According to r2SCAN, the (010) surface of Ba2V2O7 (space group P-1) has an ionization potential of 6.8 eV.
According to r2SCAN, a (100) slab of tetragonal BeCdGe$_{2}$P$_{4}$ (space group No. 82) has an ionization potential of 5.2 eV.
According to r²SCAN+U, a (111) slab of monoclinic Y$_{2}$NiMnO$_{6}$ (space group No. 14) has an ionization potential of 6.1 eV.
At the r2SCAN level, the (0001) surface of PbSb2O6-type CaSb2O6 (space group P-31m) shows an ionization potential of 5.7 eV.
At the r²SCAN+rVV10 level, a (111) slab of alpha-Be$_{3}$N$_{2}$ shows an ionization potential of 4.8 eV.
According to r²SCAN+rVV10, the (001) surface of TlLaTe4 (space group P4/nbm) has an ionization potential of 3.9 eV.
According to r2SCAN, a (100) slab of orthorhombic RbHfF$_{5}$ (space group No. 64) has an ionization potential of 7.3 eV.
At the r2SCAN level, a (100) slab of orthorhombic Rb$_{6}$Si$_{10}$O$_{23}$ (space group No. 38) shows an ionization potential of 5.0 eV.
According to r²SCAN+rVV10, a (10$\bar{1}$0) slab of trigonal (H$_{3}$O)$_{2}$TiF$_{6}$ (space group No. 150) has an ionization potential of 9.5 eV.
At the r2SCAN level, a (010) slab of triclinic Er$_{2}$CuGe$_{4}$O$_{12}$ (space group No. 2) (remark: 4f levels left out) shows an ionization potential of 7.7 eV.
At the r2SCAN level, a (0001) slab of rhombohedral Na$_{4}$CdP$_{2}$ (space group No. 166) shows an ionization potential of 3.4 eV.
At the r2SCAN level, a (110) slab of orthorhombic Nd$_{2}$O$_{2}$(CO$_{3}$) (space group No. 63) (remark: 4f levels left out) shows an ionization potential of 6.3 eV.
According to r2SCAN, the (010) surface of Ag2MnSiSe4 (space group Pc) has an ionization potential of 5.8 eV.
According to r²SCAN+rVV10, a (0001) slab of trigonal Ca$_{2}$In$_{2}$SeS$_{4}$ (space group No. 164) has an ionization potential of 5.5 eV.
According to r²SCAN+U, the (10-10) surface of Ba2CrVO6 (space group P63/mmc) has an ionization potential of 4.2 eV.
According to r2SCAN, a (110) slab of chalcopyrite CuAlSe$_{2}$ (space group No. 122) has an ionization potential of 5.5 eV.
At the r²SCAN+U level, the (121) surface of CaMnO3 (space group Pnma) shows an ionization potential of 6.6 eV.
According to r²SCAN+rVV10, a (001) slab of tetragonal Ba$_{2}$ThS$_{6}$ (space group No. 137) has an ionization potential of 5.1 eV.
At the r²SCAN+rVV10 level, a (010) slab of orthorhombic Ag$_{3}$AsSe$_{4}$ (space group No. 31) shows an ionization potential of 5.3 eV.
According to r2SCAN, a (10$\bar{1}$0) slab of wurtzite MgSe (space group No. 186) has an ionization potential of 6.4 eV.
At the r2SCAN level, a (102) slab of tetragonal Mg$_{2}$HgCdSe$_{4}$ (space group No. 121) shows an ionization potential of 6.2 eV.
At the r2SCAN level, the (110) surface of Th3WN6 (space group Cmc21) shows an ionization potential of 4.3 eV.
At the r²SCAN+rVV10 level, a (100) slab of orthorhombic Mg$_{2}$CdZn$_{2}$Se$_{5}$ (space group No. 36) shows an ionization potential of 6.5 eV.
At the r2SCAN level, a (010) slab of monoclinic CdSiAsP (space group No. 9) shows an ionization potential of 5.6 eV.